DFT results

With PET-OMat-S (machine-learned potential), we obtain for BaSb2 in Pa-3 a softest optical mode frequency at q = 0 (negative if unstable) of -27.71 cm^-1.
Calculations on Pb$_{2}$Si$_{4}$CGe$_{5}$ in P3m1 with PET-OMat-S (machine-learned potential) yield a softest optical mode frequency at q = 0 (negative if unstable) of 14.77 cm^-1.